Computed values

Calculations on the Sc2HfN2 (10-11) surface (space group R-3m, rhombohedral) (terminated by half a plane of Hf, with Sc beneath) with r2SCAN yield a change in distance of the outermost Hf atoms from the slab midplane on relaxation of -0.20 Å.